r2SCAN run on NbN [P-6m2], Na diffusion via vacancies, substitutional on the Nb site, paired with V_Nb (remark: a structure wasn't relaxed in its final electronic state) finished: Bader charge of Na (in the lowest state) = 0.81 e, magnetic moment of Na (in the lowest state) = 0 μB, relaxation volume (in the lowest state) = -4.4 Å³, shortest Na-N distance (in the lowest state) = 2.26 Å, shortest Na-Nb distance (in the lowest state) = 2.82 Å
r2SCAN run on MoC [P-6m2], Na diffusion via vacancies, substitutional on the Mo site, paired with V_Mo finished: Bader charge of Na (at the transition state) = 0.76 e, magnetic moment of Na (at the transition state) = 0 μB, relaxation volume (at the transition state) = 1.1 Å³, shortest Na-C distance (at the transition state) = 2.22 Å, shortest Na-Mo distance (at the transition state) = 2.48 Å
r2SCAN run on HfC [Fm-3m], Na hopping between interstitial positions finished: Bader charge of Na (in the lowest state) = 0.69 e, magnetic moment of Na (in the lowest state) = 0 μB, relaxation volume (in the lowest state) = 16.6 Å³, shortest Na-C distance (in the lowest state) = 2.13 Å, shortest Na-Hf distance (in the lowest state) = 2.28 Å
r2SCAN run on ZrC [Fm-3m], Na hopping between interstitial positions finished: Bader charge of Na (at the transition state) = 0.70 e, magnetic moment of Na (at the transition state) = 0 μB, relaxation volume (at the transition state) = 19.2 Å³, shortest Na-C distance (at the transition state) = 2.02 Å, shortest Na-Zr distance (at the transition state) = 2.15 Å